crystal  symmetry  case  theory  remark  mean electron mass [m_e]
MgCdBe2Te4  P3m1  -  HSE06  doubtful  0.22
trigonal Al$_{5}$AsGaP$_{5}$  P3m1, trigonal  -1.2% biaxial strain in the (0001) plane  r2SCAN  -  0.33